Within DFT (r2SCAN), trigonal In$_{6}$Pd$_{2}$Rh (P$\bar{3}$m1, #164) is found to have a ρλ figure of merit along the worst transport axis of 10.6 ×10⁻¹⁶ Ω m².